{"compound": "Cs2Ag2Cd2Te3Se", "space_group": "C2, monoclinic", "method": "DFT (LDA)", "remark": "doubtful: it includes the strain energy of another functional's geometry", "formation energy [eV per atom]": -0.56}
{"compound": "Y2Co4SiGeAs2", "space_group": "Amm2, orthorhombic", "method": "hybrid DFT (HSE06)", "formation energy [eV per atom]": -0.71}
{"compound": "Li2Sr2PAs", "space_group": "P-6m2, hexagonal", "method": "DFT (LDA)", "formation energy [eV per atom]": -1.06}
{"compound": "CdPt2Si2", "space_group": "C2/m, monoclinic", "method": "hybrid DFT (HSE06)", "formation energy [eV per atom]": -0.60}
{"compound": "CuAg2Al", "space_group": "I4/mmm, tetragonal", "method": "DFT (LDA)", "formation energy [eV per atom]": -0.09}
{"compound": "Cu3GeS4", "space_group": "I-42m, tetragonal", "method": "DFT (LDA)", "formation energy [eV per atom]": -0.46}
{"compound": "Y2IrRh", "space_group": "Fm-3m, cubic", "method": "DFT (LDA)", "remark": "doubtful: it includes the strain energy of another functional's geometry", "formation energy [eV per atom]": -0.81}
{"compound": "LaPrSc2Pt4Zn2", "space_group": "C222, orthorhombic", "method": "DFT (r2SCAN)", "formation energy [eV per atom]": -1.09}
{"compound": "Zn4Se2STe", "space_group": "Pm, monoclinic", "method": "DFT-PBEsol", "formation energy [eV per atom]": -0.60}
{"compound": "MgHg2Zn2Te5", "space_group": "Imm2, orthorhombic", "method": "r2SCAN+D3(BJ)", "remark": "doubtful: it includes the strain energy of another functional's geometry", "formation energy [eV per atom]": -0.47}
{"compound": "AgHg2InSe4", "space_group": "I-42m, tetragonal", "method": "DFT (r2SCAN)", "formation energy [eV per atom]": -0.39}
{"compound": "NbNiGe", "space_group": "P4/nmm", "method": "DFT (r2SCAN)", "formation energy [eV per atom]": -0.48}
{"compound": "PtRh3Cu2Al6", "space_group": "I4mm, tetragonal", "method": "r2SCAN+SOC", "formation energy [eV per atom]": -0.82}
{"compound": "CaMg2P2O8", "space_group": "P-3", "method": "DFT (r2SCAN)", "formation energy [eV per atom]": -2.98}
{"compound": "Zr3In", "space_group": "P63/mmc, hexagonal", "method": "DFT (r2SCAN)", "formation energy [eV per atom]": -0.28}
{"compound": "RbVOBr3Cl", "space_group": "P1, triclinic", "method": "r2SCAN+rVV10", "formation energy [eV per atom]": -1.75}
{"compound": "SrMg5", "space_group": "P6/mmm", "method": "hybrid DFT (HSE06)", "remark": "doubtful: it includes the strain energy of another functional's geometry", "formation energy [eV per atom]": 0.01}
{"compound": "TaNbAsP", "space_group": "Pmm2, orthorhombic", "method": "hybrid DFT (HSE06)", "formation energy [eV per atom]": -0.97}
{"compound": "In3As2Sb", "space_group": "P63mc, hexagonal", "method": "LAK", "remark": "doubtful: it includes the strain energy of another functional's geometry", "formation energy [eV per atom]": -0.36}
{"compound": "La2YAlO6", "space_group": "R-3, rhombohedral", "method": "DFT (LDA)", "formation energy [eV per atom]": -3.76}
{"compound": "K2CdBrCl3", "space_group": "Cm, monoclinic", "method": "PBEsol+D3", "remark": "doubtful: it includes the strain energy of another functional's geometry", "formation energy [eV per atom]": -1.68}
{"compound": "Sc3InGaN5", "space_group": "R3m, rhombohedral", "method": "PET-OMAD-S (machine-learned potential)", "formation energy [eV per atom]": -1.23}
{"compound": "WNi3Mg2", "space_group": "P4/mmm", "method": "MS0", "formation energy [eV per atom]": -0.04}
{"compound": "Li2ThGeSe2S2", "space_group": "P2/m, monoclinic", "method": "DFT (r2SCAN)", "formation energy [eV per atom]": -1.35}
{"compound": "MnInAl", "space_group": "Pmmm, orthorhombic", "method": "hybrid DFT (HSE06)", "formation energy [eV per atom]": 0.08}
{"compound": "K3In2I5", "space_group": "C2/m, monoclinic", "method": "DFT-PBEsol", "formation energy [eV per atom]": -1.19}
{"compound": "TaFeRh2", "space_group": "P4/mmm, tetragonal", "method": "BEEF-vdW", "remark": "doubtful", "formation energy [eV per atom]": -0.41}
{"compound": "W3MoS5Se3", "space_group": "P3m1, trigonal", "method": "optB86b-vdW", "remark": "doubtful: it includes the strain energy of another functional's geometry", "formation energy [eV per atom]": -0.83}
{"compound": "Mg3YAu4", "space_group": "P4/mmm", "method": "OFR2", "formation energy [eV per atom]": -0.64}
{"compound": "Cs2KRhCl6", "space_group": "Fm-3m, cubic", "method": "DFT (r2SCAN)", "formation energy [eV per atom]": -1.75}
{"compound": "Sr2Si3Al", "space_group": "P-6m2, hexagonal", "method": "hybrid DFT (HSE06)", "formation energy [eV per atom]": -0.35}
{"compound": "YCo4Ga", "space_group": "F-43m", "method": "SevenNet-0 (machine-learned potential)", "formation energy [eV per atom]": -0.20}